MgCdZn2S4 in I-42m / LDA / calculated bandgap: 1.8 eV
Li2BaCrO4 in I-42m / SCAN (remark: doubtful: it includes the strain energy of another functional's geometry) / ΔEf: -2.5 eV/atom
CsRb4CuSb2 in R-3m, +1.5% shear strain between [0001] and [1-100] / PBEsol / calculated bandgap: 0.8 eV
LiVSe2 in R3m, +0.75% biaxial strain in the (0001) plane / HSE06 / calculated smallest valence-to-conduction band gap at the same k-point: 0.804 eV / orientationally averaged effective hole mass (harmonic average): 1.180 m_e / E(ε) − E(0): 1.076 meV per atom / average in-plane stress (tensile positive): 1.378 GPa
gadolinium copper oxide in I4/mmm, -0.8% uniaxial strain along [100] / r2SCAN / average DOS within approximately ±0.2 eV of the Fermi level: 0.098 states/eV per atom / degree of spin polarisation around EF: 8.07 % / largest single-site spin moment (m_max): 6.746 Bohr magnetons
CrGa2Sb2 in Ibam / r2SCAN / calculated bandgap: 0.0 eV
Re2Ag in Fmmm / PBEsol / ΔEf: 0.5 eV/atom
CoPd3 in P4/nmm / PBEsol / average DOS within approximately ±0.2 eV of the Fermi level: 1.432 states/eV per atom / degree of spin polarisation around EF: -28.41 % / magneto-crystalline anisotropy energy per atom (positive values indicate an easy axis): -0.005 meV per atom / K_MCA (> 0 for an easy axis): -0.062 MJ/m³ / local orbital moment on the most magnetic species: 0.084 Bohr magnetons; vs observed: Co0.25Pd0.75 (alloy, Fm-3m): magnetic anisotropy constant = 0.07 MJ/m³ (perpendicular film anisotropy Ku = MsHk/2, 50 nm sputtered film on MgO seed, nominal composition, approximate)